KZrNO5 in C2/c was studied in DFT (PBEsol), where its heat of formation equals -1.52 eV atom⁻¹.
Within hybrid DFT (HSE06), VRhBa2O6 in Fm-3m is found to have a heat of formation of -2.29 eV atom⁻¹.
Rh3Sc2Y in P4/mmm was studied in MS-B86bl, where its heat of formation equals -0.93 eV atom⁻¹.
Within hybrid DFT (HSE06), ZrTiO2 in P321 is found to have a heat of formation of -2.70 eV atom⁻¹.
Ni2CaAs2 in P-3m1 was studied in DFT (PBEsol), where its heat of formation equals -0.62 eV atom⁻¹.
Within PET-MAD-S 1.6 (machine-learned potential), Sc2RbF7 in Cmmm is found to have a heat of formation of -4.09 eV atom⁻¹.
ZnCuAuBa in R3m was studied in AM05, where its heat of formation equals -0.25 eV atom⁻¹.
Within DFT (LDA), AlNi4Ge3 in Im-3m is found to have a heat of formation of -0.27 eV atom⁻¹.
Within rMS-RPBEl, V4SiSe8 in F-43m (remark: doubtful: it includes the strain energy of another functional's geometry) is found to have a heat of formation of -0.61 eV atom⁻¹.
Within DFT (r2SCAN), InCuPtTi in F-43m is found to have a heat of formation of -0.54 eV atom⁻¹.
In2B2AsBi3 in C2 was studied in hybrid DFT (HSE06), where its heat of formation equals 0.35 eV atom⁻¹.
Within hybrid DFT (HSE06), LaAg2Ca in Fm-3m (remark: doubtful: it includes the strain energy of another functional's geometry) is found to have a heat of formation of -0.29 eV atom⁻¹.
Within DFT (PBEsol), Ta2SrBa3O9 in P-3m1 is found to have a heat of formation of -3.07 eV atom⁻¹.
ZnPt3 in P4/mmm was studied in hybrid DFT (HSE06), where its heat of formation equals -0.38 eV atom⁻¹.
LuCaS2 in P4/mmm was studied in hybrid DFT (HSE06) (remark: doubtful: it includes the strain energy of another functional's geometry), where its heat of formation equals -2.10 eV atom⁻¹.
Within AM05, InGaBaS4 in P4/nbm (remark: doubtful: it includes the strain energy of another functional's geometry) is found to have a heat of formation of -1.06 eV atom⁻¹.